| compound | symmetry | system | method | remark | result |
|---|---|---|---|---|---|
| cubic CaF$_2$ | Fm$\bar{3}$m | oxygen replacing fluorine neighboring the fluorine vacancy, in its lowest form at each charge | DFT-HSE06 | not checked against measurements | acceptor level (-1/0) above E$_v$ 8.23 eV; dε(0/-1)/dP, referenced to the VBM 32 meV/GPa; pressure coefficient of the (0/-1) transition level relative to the conduction band, as depth below the CBM 44 meV/GPa |
| (101) surface of α-cristobalite SiO$_2$ with 4.9 Q³ silanols/nm² | - | band of the O-H stretch of OH bonded to Hf and Si (one mode per cell) at the reacting site before the step O-Hf(OMe)3* + H2O → O-Hf(OH)(OMe)2* + MeOH (earlier: Hf(OMe)4 monomer binds at O-H and loses OMe as MeOH), 1.6 nm² cell | rev-vdW-DF2 | not checked against measurements | integrated IR absorption intensity per cell, polarised along the surface normal 13 km/mol |
| cyclo[CCHCH2CH2CHCHCHCH] adsorbed on Al/Cu-terminated θ-CuAl2(101) | - | - | rev-vdW-DF2 | this method missed its lab check | E$_{form}$ using CH$_4$ gas and H$_2$ gas as references 8.46 eV |
| reaction Hf(CH3O)(MeCp)2(NH)* → Hf(CH3O)(MeCp)2* + NH* on Hf/N-terminated HfN(100) | - | - | harmonic transition-state theory on rev-vdW-DF2 | this method missed its lab check on barriers | log10 of the forward rate constant in s⁻¹ at 200 °C -2.0; log10 of the forward rate constant in s⁻¹ at 300 °C 0.4; log10 of the forward rate constant in s⁻¹ at 400 °C 2.0; log10 of the site-normalized backward rate constant in s⁻¹ at unit coverages, 300 °C 10.5 |
| β-Si$_3$N$_4$ | - | rhodium interstitial defect, charge +2, spin 1/2, about Ci symmetry, nucleus: Rh with 6 N at 2.29 to 2.49 Å, part of the defect and with the most spin | PBEsol on HSE06 geometries | transition-metal guests' couplings missed their lab check; the orbital term is left out, and may be large | Fermi contact hyperfine coupling of ¹⁰³Rh 22.8 MHz; anisotropic ¹⁰³Rh hyperfine constant b (A∥ = a + 2b) -19.7 MHz |
| the reaction CoCp2* + O* → Co(Cp)* + cyclo[CH(O)CHCHCHCH]* on Co(0001) | - | - | harmonic transition-state theory on optB88-vdW//rev-vdW-DF2 | the same calculation in rev-vdW-DF2 missed its lab check on barriers; only an estimate, as no saddle converged | 200 °C forward rate constant per site at unit coverages, log10(k/s⁻¹) -0.7; 300 °C forward rate constant per site at unit coverages, log10(k/s⁻¹) 1.6; 400 °C forward rate constant per site at unit coverages, log10(k/s⁻¹) 3.1; log10 of the site-normalized backward rate constant in s⁻¹ at unit coverages, 300 °C -0.6 |
| the reaction CH3OH* → CH2OH* + H* on Ir(111) precovered with 2.9 CH2CHCH2 per nm² | - | 1.03 nm² cell | r2SCAN+rVV10//rev-vdW-DF2 | the same calculation in rev-vdW-DF2 missed its lab check on clean surfaces' barriers; it binds differently on the clean surface | coverage-induced shift of the transition-state energy from its clean-surface value, both relative to the gas phase 0.29 eV |
| a shorted capacitor of polar (Pca21) ZrO2 (001) between W(110) electrodes | - | 8 cation planes thick, bcc W strained to fit the film, abrupt single-domain model, polarization counted from cubic fluorite, with 1/2 H added for each outermost cation at its top interface | RPBE on r2SCAN+rVV10 geometries | not checked against measurements; such voltages were far off in lab checks, mostly with the wrong sign | (φ$_n$^top − φ$_n$^bottom)/e at zero displacement field -0.09 V |
| amorphous In$_2$O$_3$ | - | O atom (bonded to 4 In at 2.09 to 2.39 Å), defect-free, quenched sample 5 | HSE06 on r2SCAN geometries | such values missed their lab check; a learned potential made the glass | NQCC C_Q for ¹⁷O 3.94 MHz |
| cubic AlSc | Pm$\bar{3}$m | vacancy-mediated migration of chromium, on Sc's site, paired with a vacancy of Sc | PBEsol on r2SCAN geometries | not checked against measurements; the whole cell distorts, so it may depend on the cell's size; an upper bound; activation energies built on it missed their lab check | barrier to long-range 3D migration 1.64 eV; energy of the highest solute–vacancy exchange transition state above the lowest-energy solute–vacancy pair 1.56 eV |
| an In vacancy near the interface of amorphous HfO2 on amorphous In2O3 | - | 3.0 Å into the amorphous In2O3 from interface 1 | TASK | one site in one model; a metastable level in HSE06; the glass itself may hold the carrier; includes a wider rearrangement of the stack; the same calculation in HSE06 missed its lab check | (+1/0) charge transition level above the a-In$_2$O$_3$ VBM 1.29 eV; (0/-1) charge transition level above the a-In$_2$O$_3$ VBM 0.57 eV; (-2/-3) charge transition level above the a-In$_2$O$_3$ VBM 0.38 eV |
| wurtzite AlN | P63mc | Al on N's site, net spin 0 μB at charge +4 and 1 μB at charge +3 | HISS | the same atoms are lower as another defect; one charge is never the lowest (negative U); an unsure charge correction; such values missed their lab check | vertical emission energy for radiative electron capture at charge state +4 2.28 eV; vertical excitation energy from the defect level to the CBM, initial charge state +3 5.13 eV; vertical photoluminescence energy for hole capture at charge +3 1.49 eV; vertical photoionization energy for hole emission from charge state +4 4.34 eV |
| the reaction Ru(EtCp)(dmpd)* → Ru(CH3C(CH)CHC(CH2)CH3)(EtCp)* + H* on Ru(10-15) precovered with 11.8 H per nm² | - | 1.69 nm² cell, dmpd: 2,4-dimethylpentadienyl | RPBE//rev-vdW-DF2 | the reactant is unbound in this method, so this means little | forward activation barrier from the adsorbed reactant 0.16 eV |
| amorphous InZnO_x (In/Zn = 1/5) | - | O atom (bonded to 1 In and 3 Zn; 2.98 Å from the defect) at an O vacancy holding one H (charge +1; as H on metal; the missing O was bonded to 2 In and 2 Zn; nearest metals Zn at 1.9 Å, In at 2.2 Å, In at 2.4 Å, Zn at 2.7 Å and Zn at 3.6 Å) | DFT-r2SCAN | such values missed their lab check; a learned potential made the glass | NQCC C_Q for ¹⁷O 2.07 MHz; asymmetry parameter η of the electric field gradient tensor 0.25 |
| Si→Ru substitution at the coincident-site-lattice interface of C54 TiSi$_2$(001) and body-centered cubic Ta(110) | - | substituting for Si 1.3 Å from the interface plane, one solute atom per 1.18 nm², matched at 6:15 surface cells, rotated by 10.7°, Ta strained by 1.6% and 0.2%, with a the shortest axis and c the longest | DFT-r2SCAN | not checked against measurements; an idealized interface, with no sites tried inside the Ta | energy change on moving the solute from a substitutional site in bulk TiSi$_2$ to the segregation site -1.75 eV |
| amorphous GaZnO_x (Ga/Zn = 2/1) | - | Ga atom (bonded to 4 O; 3.70 Å from the defect) at an O vacancy holding one H (charge +1; as H on metal; the missing O was bonded to 2 Ga and 2 Zn; nearest metals Ga at 2.2 Å, Zn at 2.4 Å, Ga at 2.4 Å, Zn at 2.6 Å and Ga at 3.5 Å) | DFT-r2SCAN | not checked against measurements; a learned potential made the glass; without the cell's charged background, about 0.2 eV higher per unit of positive charge; with the core hole its sign may differ | initial-state Ga 1s core-level binding energy shift relative to the Ga average in the defect-free film -0.06 eV; initial-state contribution to the Ga 1s binding energy shift, referenced to the same atom with no defect present 0.09 eV |